Simulation summary

Formula; Symmetry; System; Functional; Remark; low-frequency dielectric constant; expt.
Bi1 Li2 Nb1 O6; R3, no. 146; -; DFT-PBE; -; 23; -
Al2 O3; R3̄, no. 148; +2% [0001] uniaxial strain, lateral dimensions fixed; DFT-PBEsol; -; 10; unstrained Al2 O3 (R-3c): static permittivity = 9.9 (ceramic, 99% alumina)
Al1 Ga1 In2 O6; P6̄m2, no. 187; -; DFT-PBE; -; 12; -
double perovskite Ba2MgWO6; Fm-3m; -1.6% biaxial strain in the (001) plane; DFT-PBEsol; -; 21; unstrained Ba2MgWO6 (complex perovskite, Fm-3m): static permittivity = 19 (at microwave frequency)
antifluorite Na₂O; -; -1.2% uniaxial deformation along [111]; DFT (LDA); -; 7; unstrained Na2O (Fm-3m): static permittivity = 15 (at 450 MHz)
Cd1 Te1; -; -; DFT-PBEsol; doubtful; 12; static permittivity = 10.2 (zincblende, 300 K)
B2 Ga1 N4 Sc1; P4̄2m, no. 111; -; DFT-PBEsol; -; 14; -
Mg4SnSiO8; F-43m; +1.5% biaxial strain in the (001) plane; DFT-PBE; -; 11; -